DFT results

1. S₃Sb₂Sc₂Se₃ in #6: LDA (remark: doubtful: it includes the strain energy of another functional's geometry) energy of mixing ΔE_mix (reference states: ScSbSe₃ and ScSbS₃, both in space group P21/m) 9.191 meV per atom